Crystal & Symmetry & System & Functional & Electronic DOS in a window of about ±0.4 eV centered on the Fermi energy [states/eV per atom] \\
\hline
Hf3Zr4N7 & R3, rhombohedral & chlorine incorporated on the nitrogen sublattice (Cl_N) (site 2 of 3), 1 in 14 & SCAN & 0.331 \\
W2NiB2 & Immm, orthorhombic & - & r2SCAN+SOC & 0.274 \\